First-principles data

Compound; Symmetry; Theory; Result
SrLaNi4; F-43m; r2SCAN; "absorption of a small sphere in water (400 to 700 nm) 15 μm²/μm³; absorption of a small sphere in water (700 to 1350 nm) 4.3 μm²/μm³"
Fr2YbInI6; Fm-3m; r2SCAN+rVV10; energy of formation -1.39 eV per atom
La2Mg4RhCu; Amm2; r2SCAN; "mean Bader basin volume (La) 27.1 Å³; mean Bader basin volume (Mg) 12.8 Å³; mean Bader basin volume (Rh) 43.4 Å³; mean Bader basin volume (Cu) 36.9 Å³"
C16H6AuCuF10N2; P1; r2SCAN+rVV10 shifted to the HSE06 gap; "refractive index at long wavelengths 1.79; electronic permittivity 3.21; refractive index at 589 nm 1.85; birefringence at long wavelengths 0.358; birefringence at 589 nm 0.377; Abbe number 19"